Calculated properties

* glassy Si25.6Al16.4O22.6N35.4: r²SCAN (remark: a learned potential made the glass) ε(0) 8.31
* glassy zinc aluminum oxide (Zn0.67Al0.33O1.165): r²SCAN (remark: a learned potential made the glass) ε(0) 11.4
* glassy aluminum silicon yttrium oxide (Al0.47Si0.35Y0.18O1.675): r²SCAN (remark: a learned potential made the glass) formation energy -3.175 eV atom⁻¹
* amorphous Si54Al26Y20 oxynitride with 54% N: r2SCAN+rVV10 (remark: a learned potential made the glass) density 3.477 g/cm³, Young's modulus 149 GPa, average cation coordination 4.50, avg. bond length 1.928 angstrom, formation energy -2.14 eV atom⁻¹
* amorphous Ge34Se41.6Te24.4: a learned potential density 4.569 g/cm³, atomic number density 31.03 atoms/nm³, mean coordination number ⟨r⟩ 2.70
* glassy S-Te-Ge-Sb (26 at.% Te, 21 at.% Ge and 13 at.% Sb, balance S): r2SCAN with HSE06's shift (remark: a learned potential made the glass; this method failed a lab check: Tauc gap, between like materials) calculated Tauc optical gap 1.10 eV
* glassy Te-Si (41 at.% Si, balance Te): r2SCAN+rVV10 (remark: a learned potential made the glass) density 4.253 g/cm³, Young's modulus 21.9 GPa, mean coordination 2.83, avg. bond length 2.514 angstrom, formation energy 0.0338 eV atom⁻¹
* amorphous La64Zr36 oxynitride with 10% N: r2SCAN+rVV10 (remark: a learned potential made the glass) density 6.023 g/cm³, Young's modulus 93.0 GPa, average cation coordination 6.42, avg. bond length 2.365 angstrom, formation energy -3.47 eV atom⁻¹
* glassy silicon yttrium aluminum oxide (Si0.5Y0.32Al0.18O1.75): r2SCAN with HSE06's shift (remark: a learned potential made the glass) calculated Tauc optical gap 6.40 eV, index of refraction at 633 nm 1.692
* glassy Te-As-Ge-Si (27 at.% As, 18 at.% Ge and 10 at.% Si, balance Te): a learned potential density 4.920 g/cm³, atomic number density 31.68 atoms/nm³, mean coordination number ⟨r⟩ 2.88
* amorphous Ge35Se50Te15: r²SCAN (remark: a learned potential made the glass) ε(0) 13.1
* glassy zinc germanium tungsten oxide (Zn0.55Ge0.3W0.15O1.6): r2SCAN+rVV10 (remark: a learned potential made the glass) density 5.404 g/cm³, Young's modulus 72.0 GPa, average cation coordination 4.43, avg. bond length 1.899 angstrom, formation energy -1.80 eV atom⁻¹